Calculated properties

formula	system	theory	remark	principal ²⁹Si hyperfine value (smallest in size) [MHz]	principal ²⁹Si hyperfine value (middle in size) [MHz]	principal ²⁹Si hyperfine value (largest in size) [MHz]
Si	B_Si–In_Si, charge -1, spin 1/2, about C3v symmetry, nucleus: Si with 4 Si at 2.36 Å, 5.69 Å from the atom with the most spin, mean of 3 alike	DFT-HSE06	the isotropic part lacks core polarization	-4.49	-4.80	-10.1